Simulation summary

Ru/Mo(110) (single adatom, 3% biaxial tensile strain); transition-state theory on r²SCAN+rVV10 (remark: not checked against measurements); rate per path of hopping in the easiest direction (25 °C): 2.9 s⁻¹; rate per path of hopping in the easiest direction (100 °C): 660 s⁻¹; rate per path of hopping in the easiest direction (250 °C): 330000 s⁻¹; rate per path of hopping in the easiest direction (400 °C): 1e+07 s⁻¹
single Ni atom adsorbed on Ru(0001); transition-state theory on RPBE with r²SCAN+rVV10's prefactor (remark: the same calculation in r2SCAN+rVV10 missed its lab check on barriers); rate per path of hopping in the easiest direction (25 °C): 4.3e+08 s⁻¹; rate per path of hopping in the easiest direction (100 °C): 2.7e+09 s⁻¹; rate per path of hopping in the easiest direction (250 °C): 2.1e+10 s⁻¹; rate per path of hopping in the easiest direction (400 °C): 6.7e+10 s⁻¹